Simulation summary

[HSE06 (relaxed in HSE06)] O_i in a-In-Ga-O (In:Ga = 1:2), site with a peroxo group for q = 0, binding Ga (1.83 Å) and In (2.26 Å) through one O, and two In (2.14, 2.45 Å) through the other (remark: a learned potential made the glass; not checked against measurements, and a related check on crystals missed; the RPA puts such levels lower in energy; one site in one model; includes a lasting rearrangement of the glass): transition level (2-/0) below E_c = 1.21 eV